First-principles data

Compound	Symmetry	System	Functional	Remark	Result
Si	Fd3̄m	primary knock-on silicon atom, E_PKA = 10.9 eV, single run, coordination 4 Si, 144-atom box, 0 K, recoil angle ≈3° to [1̄1̄1̄] and 69° to a PKA-to-neighbor bond vector, impact parameter b = 2.0 Å for Si 4.0 Å ahead	r2SCAN molecular dynamics	-	t(E_pot,max) 90.0 fs; PKA displacement magnitude Δr at maximum E_pot 4.07 angstrom; minimum Si–Si distance reached in the cell 2.21 angstrom
Ru(0001) bearing an acac adlayer	-	1.59 nm² cell, acac: acetylacetonate	optB88-vdW//rev-vdW-DF2	not checked against measurements	average formation energy ΔE_form per adsorbed species at 4.4 adsorbates/nm², with gaseous CH₄, H₂O and H₂ as references 4.37 eV
the transition state for diffusion of F into the Si-terminated Mo3Si(110) surface	-	1.5 F atoms/nm², between its most stable site on the surface and that up to 2.15 Å deep	rev-vdW-DF2	the saddle leads to a state with a displaced host atom	height of F relative to the top atomic plane of the clean surface -2.18 angstrom; F–Mo NN distance 2.06 angstrom; F–Si NN distance 2.37 angstrom; net Bader charge of F -0.79 e
amorphous SiO₂ bearing 4.1 OH groups per square nanometer	-	Si atom (in C5H13O2Si; bonded to 2 O and C, and to O of the surface) of the adsorbed product of the step O-H* + Si(nPr)(OMe)3 → O-Si(nPr)(OMe)2* + MeOH, surface coverage 0.69 nm⁻²	HSE06 ΔSCF on r2SCAN+rVV10 geometries	its lab check passed, but had no case like this; one small patch, and a learned potential made the glass; the surface is metastable, as it has a lower form; the product may have lower forms	EB(Si 2p3/2) (adsorbate-free surface E_vac = 0, calibrated to one experimental line) 108.14 eV; XPS chemical shift of Si 2p3/2 from the substrate component -0.77 eV
bare AlN(10-10)	-	band of the skeletal bend at Al bonded to four N (mixed with the antisymmetric Al-N stretch of N bonded to three Al and Si; skeletal bend at Si bonded to three C and N; the lower in wavenumber of 2 such; one mode per cell) at the reacting site after the step SiMe3(NMe2) → SiMe3* + NMe2*, 0.9 nm² surface cell	r2SCAN+rVV10	not checked against measurements; the product may have lower forms	out-of-plane IR intensity per cell 2.2 km/mol
adsorbed Ni atom on Al/Ni-terminated NiAl(110) (CsCl type)	-	ideal bulk termination	PBEsol	the same calculation in r2SCAN missed its lab check on pure metals' adatoms	diffusion barrier Em along [001] 0.51 eV; diffusion activation energy Q = E_f + Em along [001], stoichiometric crystal at 300 °C 2.04 eV; energy barrier to migration at right angles to [001] 0.51 eV; ΔEf + ΔEm for diffusive transport perpendicular to [001], stoichiometric crystal at 300 °C 2.04 eV
ilmenite AgBiO₃	-	crystal structure from r2SCAN	r2SCAN	its Fermi surface is small, so slight doping could change this greatly	product of bulk resistivity and electron mean free path for current along a, with constant mean free path 201 ×10⁻¹⁶ Ω m²; ρ₀λ product along c (constant mean free path approximation) 168 ×10⁻¹⁶ Ω m²; ρλ (constant λ, from direction-averaged σ) 189 ×10⁻¹⁶ Ω m²
surface dissociation step Al(CH₂CHCH₂)I* + * → Al(CH₂CHCH₂)* + I* on Al/Co-terminated CoAl(110)	-	-	RPBE//rev-vdW-DF2	-	reaction barrier measured from the adsorbed reactant 0.11 eV